## amorphous SiO2 with 4.1 OH per nm², carrying the product of O-H* + Ru(EtCp)(dmpd) → O-Ru(EtCp)* + Hdmpd, reaction Ru(EtCp)* + H2 → RuH* + EtCpH, 1.45 nm² surface unit cell, gas-phase pressure of 10 Pa
transition-state theory on optB88-vdW//r²SCAN+rVV10 results
remark: not checked against measurements; one patch of a glass that a learned potential made; the precursor's own reaction is doubtful; the reference surface isn't in its lowest form; the reference surface relaxed to a lower form; the saddle may be that of another motion; the slab has a lower form; with estimated vibrations
Arrhenius activation energy of the reaction from the adsorbed state (250 °C): 1.36 eV
log10 of the rate constant of the reaction from the adsorbed state in s⁻¹ (250 °C): -0.4
log10 of the reverse rate constant in s⁻¹ (250 °C): 4.1
log10 of the forward rate per site in s⁻¹, ignoring the reverse reaction (250 °C): -8.0

## NH2/NH-terminated amorphous Si3N4 (4.3 NH2/nm², 4.3 NH/nm²), reaction N-H* + MoO2Cl2 → N-MoO2Cl* + HCl at a full inhibitor layer of phenol (bound by phenol → C6H5O* + H*; 1.7 per nm²), 1.16 nm² surface unit cell, gas-phase pressure of 10 Pa
transition-state theory on rev-vdW-DF2//r²SCAN+rVV10 results
remark: not checked against measurements; its edge-sharing tetrahedra may be unusually reactive; one patch of a glass that a learned potential made; the slab has a lower form; with estimated vibrations
Arrhenius activation energy of the reaction from the adsorbed state (400 °C): 1.21 eV
log10 of the rate constant of the reaction from the adsorbed state in s⁻¹ (400 °C): 4.1
log10 of the reverse rate constant in s⁻¹ (400 °C): 10.5
Arrhenius activation energy of desorption of the gaseous product (400 °C): 0.42 eV
log10 of the rate constant of desorption of the gaseous product in s⁻¹ (400 °C): 12.1
log10 of the reaction probability per collision (400 °C): -4.4